DFT results

crystal	space group	case	method	remark	result	expt.
low-density a-InGaZnO4 model with ρ = 5.53 g·cm⁻³	-	In atom (neighbours O at 2.07, 2.08, 2.09, 2.23, 2.27 and 2.49 Å; nearest metal Zn at 3.05 Å; 4.7 Å from the defect) at an O vacancy (charge +1; the missing O was bonded to 1 In, 1 Ga and 2 Zn; nearest metals Ga at 1.8 Å, Zn at 2.0 Å, In at 2.3 Å, Zn at 2.6 Å and Ga at 3.5 Å)	HSE06 on r2SCAN geometries	a learned potential made the glass; this form is never the stable one in HSE06	s-orbital spin population in the atom's PAW sphere 0.003 electrons; on-site p spin magnetisation within the PAW radius 0.002 electrons; l = 2 spin population in the atom's PAW augmentation sphere 0.001 electrons	-
La-substituted polar orthorhombic ZrO2 with La on 12.5% of cation sites and 3.12% of the O sites vacant to compensate it	-	Zr28La4O62 SQS (one configuration), (001) film, in-plane strain 0% biaxial, single domain, long axis labelled 1, polarization axis labelled 3 with its sense taken from the fluorite parent	GGA-PBEsol	not checked against measurements; the polar phase is strongly distorted	stiffness tensor element c44 62 GPa; stiffness tensor element c55 55 GPa; stiffness tensor element c66 73 GPa	-
an O vacancy near the interface of SiO2 on Si0.5Ge0.5(001) strained to Si	-	3.0 Å into the amorphous SiO2 from interface 2, at a site bonded to 2 Si	HSE06	one site in one model; shallow levels aren't counted	q (E_VBM ≤ EF ≤ E_CBM, Si0.5Ge0.5) 0.00 e	-
an extra Cl atom in amorphous Ru50Ta50	-	in one cell, at the most stable site, with nearby atoms Ru 2.37, Ru 2.48, Ta 2.48, Ru 2.51, Ta 2.62, Ta 2.70 Å away, without zero-point energy	RPBE on rescaled r2SCAN geometries	not checked against measurements; a site's energy may be too low, if the glass itself settled; a learned potential made the glass	solution energy per atom at the most stable site relative to Cl2 gas 1.11 eV	-
wurtzite AlN with 8.33% Mg and 8.33% Ti on the cation sublattice	-	no applied stress, one SQS realization with cell contents Al40Mg4Ti4N48, uniformly poled (one domain)	GGA-PBEsol	not checked against measurements	piezoelectric constant e33 1.93 C/m2; piezoelectric constant e31 -0.64 C/m2; piezoelectric constant e15 -0.29 C/m2; piezoelectric stress constant e31,f of a clamped thin film -1.41 C/m2	-
a Si dangling bond (backed by two Si and one O) with B in place of the Si near the interface of HfO2 on Si(001)	-	0.6 Å into the Si from interface 2, the lower (001) face of Si against HfO2	r²SCAN	one site in one model; shallow levels aren't counted	stable charge q for EV ≤ EF ≤ EC of Si 0.00 e	-
a free-standing (100) film of 6 cation layers cut from polar orthorhombic (Pca21) ZrO2	-	polar axis c, at +3% biaxial strain, bare	r2SCAN+rVV10	not checked against measurements; it may have no barrier to the lower form; only metastable	eff. coordination no., cation layer 1 from the higher-vacuum-level side 4.8; eff. coordination no., cation layer 2 from the higher-vacuum-level side 5.9; eff. coordination no., cation layer 3 from the higher-vacuum-level side 6.3; eff. coordination no., cation layer 4 from the higher-vacuum-level side 6.5; eff. coordination no., cation layer 5 from the higher-vacuum-level side 6.5; eff. coordination no., cation layer 6 from the higher-vacuum-level side 4.9	-
sapphire (Al2O3)	-	Si substituting for Al neighboring the H interstitial (Si_Al–H_i), lowest-energy configuration for each charge state	r²SCAN	the supercell may bias an open shell's anisotropy; not checked against measurements	linear strain dependence of the formation energy under in-plane biaxial tension on (001), defect charge -1, Fermi level pinned at the valence band edge -362 meV/%; linear coefficient of E_f(ε) for uniaxial stress in the [100] direction, ε > 0 in tension, charge state -1, εF at the VBM -128 meV/%	-
gaseous Cr(acac)⁻	-	anion of: (acetylacetonato)chromium	ωB97M-V//ωB97X-D3(BJ)	-	ground-state spin multiplicity (2S + 1) 7	-
reaction Ru(MeCp)2(g) + 17/2 CH3OH(g) → Ru(s) + 17/2 CO(g) + 12 CH4(g)	-	-	r2SCAN+rVV10//rev-vdW-DF2	this method missed its lab check, putting depositions too far uphill	E_elec(products) − E_elec(reactants) 0.79 eV; Gibbs reaction energy at 200 °C, all gases at 1 bar each -7.75 eV; Gibbs reaction energy at 300 °C, all gases at 1 bar each -9.27 eV; Gibbs reaction energy at 400 °C, all gases at 1 bar each -10.78 eV	-
HF* → F* + H* on Ir(111)	-	-	optB88-vdW//rev-vdW-DF2	not checked against measurements	ΔE_rxn (species adsorbed separately) -0.11 eV	-
amorphous In-Ga-Zn-O (In:Ga:Zn = 4:1:1)	-	H atom (of a hydroxyl; nearest O at 0.990 and 1.75 Å; its O has In at 2.11 Å (which has 5 O), In at 2.15 Å (5 O)) at interstitial H (charge +1; as a hydroxyl; nearest metals In at 2.6 Å, In at 2.6 Å, In at 2.7 Å, In at 3.2 Å and In at 3.5 Å)	HSE06 on r2SCAN geometries	such values missed their lab check, which had only other elements; a learned potential made the glass; the structure isn't a minimum in HSE06	²H quadrupolar coupling constant (C_Q) 0.217 MHz; asymmetry parameter η of the electric field gradient tensor 0.04	-
the gas-phase reaction TiCl4 + SiH4 → TiHCl3 + SiH3Cl	-	-	CCSD(T)//PBE0-D3(BJ)	not checked against measurements	ΔH(298 K) of reaction 89.5 kJ mol⁻¹	-
tetragonal WSi2	I4/mmm, No. 139	(2 1 3) slab, axes: 3.2 × 3.2 × 7.9 Å	rev-vdW-DF2	not checked against measurements	E_vac − EF 4.53 eV	WSi2 (I4/mmm): work function = 4.62 eV
migration of one CH3CH(CH2)CH3 group from surface-bound Al(CH3CH(CH2)CH3)3Cl to surface-bound Ta(CH3)3Cl to produce Al(CH3CH(CH2)CH3)2Cl* and Ta(CH3CH(CH2)CH3)(CH3)3Cl* on the Al-terminated Al3Ta(110) slab	-	-	r2SCAN+rVV10//rev-vdW-DF2	this method puts whole depositions too far uphill; a pose with a barely broken bond is lower	ΔE_rxn (species adsorbed separately) 0.51 eV	-
bare molybdenum(110)	-	reaction Si(OH)(OtBu)3 → Si(OH)(OtBu)2* + OtBu* (Si(OH)(OtBu)3 = tris(tert-butoxy)(hydroxy)silane), cell footprint 1.12 nm²	r2SCAN+rVV10	this method missed its lab check on barriers; crowded by its periodic images; the adsorbed molecule has a nearly broken bond	ΔE‡ (from the adsorbed state) 0.26 eV	-
gaseous MoO2ClI⁻	-	doublet, anion of: chloroiododioxomolybdenum	ωB97X-D3(BJ)	-	central atom–ligand distance d(Mo–O) 1.697 Å; d(Mo–Cl) 2.348 Å; d(Mo–I) 2.677 Å; chlorine–molybdenum–iodine angle 96 degrees; chlorine–molybdenum–oxygen angle 111 degrees; iodine–molybdenum–oxygen angle 110 degrees	-
gas-phase dissociation NHMe⁺ (rearranged) → CH3 + NH⁺	-	parent molecule: methylaminyl radical	ωB97M-V//ωB97X-D3(BJ)	not checked against measurements; a ground state's spin is unsure	energy of dissociation at 0 K 10.85 eV	-
pristine p(2×2)-reconstructed Ge(100) with buckled dimers	-	Si atom (in H8NSi3; bonded to 3 H and N; Si-N 1.72 Å) of reacted trisilylamine (split into H8NSi3 (on Ge) and H (on Ge)), surface coverage 0.78 nm⁻²	HSE06 ΔSCF on r2SCAN+rVV10 geometries	not checked against measurements; other products may be lower	shift in Si 2p3/2 binding energy from that of Si bonded to 3 H and N in SiH3(NSi2H6) vapor -0.92 eV	-
pyrite-type PdSb2	-	r2SCAN-optimized geometry	LAK	-	vF (Fermi-surface average) 5.23 ×10⁵ m/s	-
cubic Y2O3	Ia-3	F on O's site, charge 0, spin 1/2, about C1 symmetry, nucleus: Y with 6 O at 2.24 to 2.37 Å, 3.72 Å from the atom with the most spin	PBEsol on HSE06 geometries	this charge is never the stable one	net spin within the atom's Voronoi cell 0.114 electrons	-
anatase TiO2 with 4 Sc for Ti and 4 Sb for Ti in 8 formula units	-	lowest arrangement found, stress-free, space group I-4m2, the ideal anatase cell's axes a ≤ b	LDA	the same calculation in PBEsol on the r2SCAN+rVV10 structure missed its lab check	optical relative permittivity parallel to a 4.15; bb component of the electronic dielectric tensor 4.15; ε∞ along c 4.09	-
wurtzite CdS	P63mc, No. 186	Cr substituting for Cd (CrCd)	HSE06	this method missed its lab check on levels	300 K emission peak width (FWHM) for capture of a CBM electron by the +1 charge state 0.40 eV	-
amorphous In-Ga-Zn oxide (In:Ga:Zn = 1:3:2)	-	H atom (neighbours Ga at 1.76 Å (which has 4 O), In at 1.94 Å (4 O); nearest O at 2.50 and 2.62 Å; H at 2.20 Å) at an O vacancy holding two H (charge 0; as two H on metals; the missing O was bonded to 2 In and 1 Ga; nearest metals In at 1.8 Å, Ga at 1.8 Å, In at 2.3 Å, Ga at 3.1 Å and Ga at 3.2 Å)	r²SCAN	such values missed their lab check, which had only other elements; a learned potential made the glass	²H quadrupolar coupling constant (C_Q) 0.039 MHz; asymmetry parameter η of the electric field gradient tensor 0.75	-